| Crystal | Space group | Case | experimental value | Functional | Remark | Result |
|---|---|---|---|---|---|---|
| Sn3Pb4Se2Te5 | Cm, No. 8 | - | - | DFT (PBEsol) | - | lattice parameter a 7.688 angstrom; cell parameter along the b axis 4.438 angstrom; c-axis lattice parameter 25.50 angstrom |
| Ni9Pt3Fe4 | Cmmm, No. 65 | - | - | PBEsol+DMFT | - | highest long-lived on-site d-electron moment in the paramagnetic (PM) phase 2.657 Bohr magnetons; maximum instantaneous local moment of a d shell 2.852 Bohr magnetons |
| SrBaNCl | R3m, No. 160 | neutral vacant Sr site, supercell of 28 atoms | - | DD-r2SCANH | - | calculated HOMO-LUMO energy gap ΔEHL 1.354 eV; total spin moment per cell 2 Bohr magnetons; highest spin moment of any atom 0.671 Bohr magnetons |
| Zn3Cd4S5Te2 | R3m, No. 160 | neutral Te-on-Zn antisite defect (site 2 of 3), supercell of 42 atoms | - | PBE0 | - | calculated widest DOS gap near the Fermi level EF 1.263 eV; calculated HOMO-LUMO energy gap ΔEHL 1.263 eV |
| wurtzite GaN | P63mc | - | band gap = 3.45 eV (hexagonal) | hybrid DFT (HSE06) | - | calculated widest DOS gap near the Fermi level EF 3.213 eV; calculated HOMO-LUMO energy gap ΔEHL 3.213 eV |
| RhAg2Sc3Ge3 | Amm2, No. 38 | - | - | DFT (PBEsol) | - | Debye temperature ΘD from the average sound velocity 364.4 K |
| MgCu2SiSe3Te | Cm | (010) surface, 12.2 Å film | - | optPBE-vdW | - | calculated energy band gap 1.5 eV |
| CaPt4P2 | P42/mnm | neutral P vacancy, 28-atom cell, from the pure elements | - | DFT (r2SCAN) | - | formation energy E_f 1.6 eV |
| Na3NbSe4 | I-43m | (001) surface, 18.4 Å film | - | AM05 | - | VBM depth below vacuum 5.6 eV |
| In3Pt2Rh2Sc | Cm, No. 8 | - | - | HSEsol | - | calculated energy band gap 0.0 eV |
| MgSc3Pt2 | Pmc21 | neutral Mg-on-Pt antisite (next to 4 Mg and 5 Sc), 24-atom cell, from the pure elements | - | DFT (PBEsol) | - | formation energy E_f 3.2 eV |
| IrTi3O | I4/mcm, No. 140 | neutral vacant Ti site (14-fold site), 30-atom host supercell, chemical potentials taken from the elemental phases | - | r2SCAN+D3(BJ)-ATM | - | formation energy E_f 2.1 eV |
| CaAl2Si2-type Mg2BaAs2(11-20) surface | P-3m1, No. 164 | thickness t = 13.4 Å | - | r2SCAN+rVV10 | - | VBM depth below vacuum 4.2 eV |
| YPt5Al2 | I4/mmm | (100) surface, 10.2 Å film | - | HISS | - | density of states N(E) averaged over approximately EF ± 0.2 eV 0.303 states/eV per atom |
| SnGe7Se8 | Cm | - | - | TASK | - | me* 0.26 m_e |
| Ta3AsP2 | P-6m2, No. 187 | - | - | hybrid DFT (HSE06) | - | density of states N(E) averaged over approximately EF ± 0.2 eV 0.120 states/eV per atom |
| Nb3S4 | P63/m, No. 176 | - | - | optB88-vdW | - | density of states N(E) averaged over approximately EF ± 0.4 eV 0.445 states/eV per atom |
| calcium titanate-type Al2MgO4 | - | Zr-for-Mg substitution, 1 of 6 replaced | - | r2SCAN+D3(BJ) | doubtful: it includes the strain energy of another functional's geometry | ΔE_sub 4.5 eV |
| BaRhIrSn2 | P4/nmm | (100) surface, 4.6 Å film | - | DFT (r2SCAN) | - | nearest-neighbor distance averaged over all atoms 2.712 angstrom; slab thickness between the outermost nuclei 3.163 angstrom; shortest interatomic contact 2.627 angstrom |
| Al3In3P4As2 | P3m1, No. 156 | neutral vacant In site (site 1 of 3), 36-atom host supercell, chemical potentials taken from the elemental phases | - | SevenNet-l3i5 (machine-learned potential) | - | formation energy E_f 2.9 eV |
| Ag3Pd(100) surface | Pmmn, No. 59 | thickness t = 4.7 Å | - | BLYP | - | surface energy per unit area 0.6 J m-2 |
| Zn2SbNi3O8 | R-3m, No. 166 | In-for-Zn substitution, 1 of 4 replaced | - | DFT (r2SCAN) | not the ground state | ΔE_sub -0.2 eV |
| Hf2Pt2InSb | I-42d | - | - | PET-OMat-S (machine-learned potential) | - | formation energy per atom -0.9 eV atom⁻¹ |
| ZnHgS2(11-20) surface | R3m, No. 160 | thickness t = 4.0 Å | - | mBEEF | doubtful: it includes the strain energy of another functional's geometry | surface energy per unit area 0.2 J m-2 |